Computed values

formula; space group; method; remark; result
ZrCu2Ga; P63/mmc; hybrid DFT (HSE06); -; calculated VBM–CBM gap 0.0 eV
RuCo₂NiRhAl₅; Amm2; DFT (r2SCAN); doubtful: the cells may be in different spin or electronic states, so their differences needn't come from the stated change; electronic DOS in a window of about ±0.2 eV centered on the Fermi energy 0.294 states/eV per atom
SrLuFe₂O₅; P4/mmm; DFT-PBEsol; -; net spin moment 0.7 μ_B/atom
Zr₆HgZn; Pm3̄; DFT (r2SCAN); -; "calculated density 7.946 g/cm^3; mean nearest-neighbour distance 2.836 angstrom; unit cell dimension a 5.539 angstrom; average of the 12 shortest interatomic distances from the Hg site 3.101 angstrom"